Calculated properties

According to r2SCAN, an In atom (bonded to 6 O; 3.98 Å from the defect) at an O vacancy (charge +2; the missing O was bonded to 1 In and 2 Ga; nearest metals In at 2.2 Å, Ga at 2.4 Å, Ga at 2.8 Å, Ga at 2.9 Å and Zn at 3.0 Å) in amorphous indium gallium zinc oxide with an atomic ratio of In:Ga:Zn = 1:3:2 (remark: such values missed their lab check, which had only other elements; a learned potential made the glass) has a ¹¹⁵In NMR quadrupolar coupling parameter C_Q of -181 MHz and a quadrupolar asymmetry of 0.63.
At the binary-encounter-Bethe (BEB) theory on G0W0 levels//ωB97X-D3(BJ) level, gaseous AlH(AsH3) (name: (arsine)hydridoaluminium) (remark: not checked against measurements) shows a total EI cross section (50 eV) of 10.6 Å², a total EI cross section (70 eV) of 10.2 Å², a total EI cross section (100 eV) of 9.10 Å², a total EI cross section (200 eV) of 6.41 Å², a total EI cross section (500 eV) of 3.44 Å² and a total EI cross section (1000 eV) of 2.01 Å².
According to DD-RSH-CAM, an Au-for-In substitution (Au(In)) in In3AlAs4 (P-43m) (ordered phase of the alloy) (remark: spin-orbit coupling matters here, and is left out; less sure for a partly filled d or f shell) has an E(0/-) - E_VBM of 0.58 eV and an E_CBM - E(0/-) of 0.57 eV.
At the ωB97M-V/SMD//B3LYP-D4 level, the third transition state in the aqueous cleavage of the Si-Si bond of SiF2-Si on an edge of a ten-atom cage cut from silicon and capped with H, as on a (100) face (a cluster model of silicon) by F⁻ with NH4⁺ (3 further explicit waters, etchant at 1 mol/L, its parts already together, associative path; at this point: Si-O forms) shows a central Si atomic charge (IAO) of 1.66 e, an intrinsic atomic orbital (IAO) charge of the departing silicon of -0.42 e and a Si-O Wiberg bond order (forming bond) of 0.23.
According to transition-state theory on r2SCAN+rVV10, the reaction O-Ni(iPr-amd)* + N2H4 → O-Ni(NHNH2)* + HiPr-amd (co-reactant's ligand exchange; following O-H* + Ni(iPr-amd)2 → O-Ni(iPr-amd)* + HiPr-amd; the grafted Ni is bonded to one O and one OH of the surface; iPr-amd = N,N'-diisopropylacetamidinato) on low-cristobalite SiO2(101) with 4.9 single silanol groups per square nanometre (surface supercell of 1.63 nm²) (remark: this method missed its lab check on barriers; a higher saddle may lie on the way; a spin crossing wasn't calculated; the products lie above the transition state; the reference surface isn't in its lowest form; the reference surface relaxed to a lower form; the surface rearranged as it relaxed) has a log10 of the reaction rate per free site in s⁻¹ from the gas at 1 Torr and 300 °C of 4.7, a log10 of the reaction rate per free site in s⁻¹ from the gas at 1 Torr and 400 °C of 4.2, a log10(k/s⁻¹) from the adsorbed state at 100 °C of 1.8, a log10(k/s⁻¹) from the adsorbed state at 200 °C of 4.2, a log10(k/s⁻¹) from the adsorbed state at 300 °C of 5.7 and a log10(k/s⁻¹) from the adsorbed state at 400 °C of 6.8.
According to LAK on r2SCAN geometries, a Ga atom (bonded to 4 O; 3.90 Å from the defect) at interstitial H (charge -1; as H on metal; nearest metals Ga at 1.6 Å, Zn at 2.1 Å, Zn at 2.8 Å, Ga at 2.9 Å and Zn at 3.5 Å) in amorphous Ga-Zn-O with Ga:Zn = 2:1 (remark: such values missed their lab check; a learned potential made the glass; usually not the lowest form at this charge; includes a lasting rearrangement of the glass) has a ⁷¹Ga quadrupolar coupling constant C_Q of 33.5 MHz.
According to PBEsol on rescaled r2SCAN geometries, the F interstitial (F(i)) in CoSi2 (Fm-3m) (1 bar F2 atmosphere, in the absence of compound formation) (remark: not checked against measurements; beyond the dilute limit, so only a formal value) has a base-10 logarithm of the solid solubility of fluorine at 100 °C in atoms per matrix atom of 4.6, a base-10 logarithm of the solid solubility of fluorine at 400 °C in atoms per matrix atom of 1.3 and a base-10 logarithm of the solid solubility of fluorine at 800 °C in atoms per matrix atom of -0.1.
According to TASK on r2SCAN geometries, cubic SiC (3C, F-43m) with 6.25% of the silicon atoms replaced by oxygen (3.0×10²¹ cm⁻³) (periodic impurities in the neutral charge state, lattice vectors from r2SCAN before doping, defect point group C2v, SOC off) (remark: not checked against measurements; one dopant per cell can't show mixed charge states) has a number of free charge carriers in the host bands per impurity atom of 0.00.